First-principles data

Mn₄RuV₅ (P4/mmm) | r²SCAN | real permittivity ε′ at 633 nm 4.1 | optical dielectric constant (imaginary part, 633 nm) 22
CaGeO₅Zr (P1̄) | r²SCAN | C24 21.3 GPa | C25 9.9 GPa | C26 -20.1 GPa | C34 -15.0 GPa | C35 5.2 GPa | C36 -5.8 GPa